First-principles data

| compound | system | functional | remark | result |
|---|---|---|---|---|
| (110)-oriented Si with Cl surface termination | band of the Si-Cl stretch of Cl bonded to Si (one mode per cell) at the reacting site before the step SiCl2(g) + Cl* → SiCl3* (at a surface Si atom), A_cell = 1.3 nm² | rev-vdW-DF2 | not checked against measurements | IR intensity per cell with the field normal to the surface 6.1 km/mol |
| alpha-cristobalite SiO2 (101) surface carrying 4.9 × 10¹⁴ single silanols/cm² | band of the skeletal bend at CH bonded to two C and Hf (the lower in wavenumber of 2 such; 2 modes per cell) at the reacting site before the step O-Hf(C5H5)(NMe2)2* → O-HfH(C5H5)(NMe2)* + MeN=CH2 (earlier: HfCp(NMe2)3 binds at O-H and loses NMe2 as HNMe2), A_cell = 1.6 nm² | DFT (PBEsol) | not checked against measurements; rough, from few k-points | per-cell infrared absorption intensity summed over x and y in the surface plane 1.0 km/mol |
| (0001) surface of β-Si3N4 bearing 6.0 NH2 and 6.0 NH per square nanometer | band of the antisymmetric N-C stretch of CH3 bonded to N (mixed with the skeletal bend at Si bonded to two C and two N; rock of CH3 bonded to N; one mode per cell) at the reacting site after the step N-H* + SiMe3(NMe2) → N-SiMe2(NMe2)* + CH4, A_cell = 1.5 nm² | DFT (PBEsol) | not checked against measurements; the product may have lower forms; rough, from few k-points | per-cell infrared absorption intensity summed over x and y in the surface plane 43 km/mol |